First-principles data

| Compound | Space group | System | Theory | Energy relative to the unstrained structure [meV atom⁻¹] | avg. in-plane stress (+ = tension) [GPa] |
|---|---|---|---|---|---|
| α-Ta5Si3 | I4/mcm | -0.8% biaxial strain in the (001) plane | PET-OMat-S (machine-learned potential) | 2.741 | -3.451 |